Computed values

At the r2SCAN molecular dynamics level, the recoil ejection of Cl from the surface of OH-terminated a-SiO₂, reconstructed, then dosed with HCl at 2.8 nm⁻² (kick along the outward normal to the Cl atom, which has no covalent bonds to the surface and lies 0.25 Å below the highest atom, 1.45 nm² cell at 0 K) (remark: not checked against measurements; a learned potential made the glass; it's so stretched that it may come apart) shows an outward kinetic energy left to the fragment of 2 Cl, 4 H and 1 O once it has escaped (estimated after a recoil of 3.69 eV) of 0.23 eV.